Simulation summary

Calculations on tricarbonyl(trimethylenemethane)ruthenium adsorbed on a full inhibitor layer of pivalic acid (bound by tBuCOOH + OH* → C5H9O2* + H2O; 2.8 per nm²), less one molecule per cell, on a-SiO2 slab with 4.1 surface OH per nm² (1.45 nm² cell) with HSE06-D3(BJ)//r2SCAN+rVV10 (remark: not checked against measurements; one patch of a glass that a learned potential made; the slab has a lower form) yield an adsorption energy of the intact molecule, negative when bound of -0.75 eV.

With optB88-vdW//r2SCAN+rVV10, we obtain for (1,3-cyclohexadiene)(p-cymene)ruthenium adsorbed on a full inhibitor layer of acetic acid (bound by AcOH + NH2* → C2H3O2* + NH3; 4.3 per nm²), less one molecule per cell, on a-Si3N4 with 4.3 NH2/nm² and 4.3 NH/nm² (1.16 nm² cell) (remark: not checked against measurements; one patch of a glass that a learned potential made; the slab has a lower form) an adsorption energy of the intact molecule, negative when bound of -1.33 eV.